| Compound | Symmetry | Case | Functional | Result |
|---|---|---|---|---|
| rhombohedral LiGa3SnP4 | R3m | temperature: 300 | HSE06 | lattice thermal conductivity along c at 300 K by the Boltzmann equation in HSE06 4.01 W/(m K) |
| trigonal Li3Cu2Zn4 | P-3m1 | (01-13) slab | r²SCAN | work function 4.0 eV |